{"compound": "Al substituting for Ir at the Σ3 (112)[1-10] symmetric tilt grain boundary in CsCl-type IrAl", "system": "substituting on the most open Ir site, one antisite atom per 0.88 nm²", "method": "r2SCAN meta-GGA", "remark": "not checked against measurements", "segregation energy relative to a substitutional site in bulk IrAl (negative = favorable segregation) [eV]": 0.11}